First-principles data

We ran LDA on r2SCAN+rVV10 geometries on the (010) 180° DW in polar Pca21-phase Hf0.964Y0.018Nb0.018O2 (tetragonal order parameter reversed, polar layers in phase, local symmetry Pbca, one randomly generated arrangement with 168 sites) (remark: not checked against measurements) and found that its wall energy is -34 mJ/m².